Calculated properties

| Formula | Symmetry | Case | Functional | Result |
|---|---|---|---|---|
| ordered Ge₀.₀₅Si₀.₉₅C | Pm | - | HSE | calculated band gap with spin-orbit coupling 3.10 eV |
| Hf₂Ta₂C₃ | C2/m | dilute Cu dopant | r²SCAN | heat of solution of Cu 2.95 eV; heat of solution of Cu at saturation 2.95 eV; change of volume by one atom of Cu -0.7 Å³; excess of the heat at saturation over that from the element 0.00 eV |
| CoSb₂(102) slab | P2₁2₁2 | NM calculation | r²SCAN | work function 4.69 eV |
| PdPtGe2 | P21/m | - | r²SCAN | volume 16.3 Å³ per atom |
| MnV₂Se₃ | P-6m2 | - | r²SCAN | formation energy -0.99 eV per atom |
| Bi₂Mn(TeO₆)(SeO₄)₂ | P-31c | - | r²SCAN+rVV10 | largest atomic moment 2.49 μB; magnetisation 0.00 T; lead of parallel spins over the best other order -6 meV per magnetic atom |
| Y₂Se₃ | Immm | - | r²SCAN+rVV10 | volume 28.9 Å³ per atom |
| Ca36N11HTe18 | C2 | - | HSEsol | formation energy -1.44 eV per atom |
| Al₂WO₆(11-20) slab | P-31m | - | r²SCAN | surface energy 1.48 J/m² |
| Ir₂ZnGe | Fm-3m | - | GGA-PBEsol | volume 13.7 Å³ per atom |
| W3PoTe12O48 | P-1 | temperature: 300, carriers: electrons, doping: 19 | r²SCAN | ratio of the best axis's peak power factor with electrons at 300 K by AMSET to the worst axis's at that doping 1.2; peak figure of merit with electrons at 300 K for an assumed lattice 0.06; electrons' deformation potential 5.6 eV; electronic permittivity, as AMSET was given it 5.1; static permittivity, as AMSET was given it 20.1 |
| V₂Pt | Cmcm | face: (1 3 1) | r²SCAN, with faces that a learned potential relaxed and DFT didn't | formation energy of a 5 nm particle, from slabs that a learned potential relaxed and DFT didn't -0.119 eV per atom |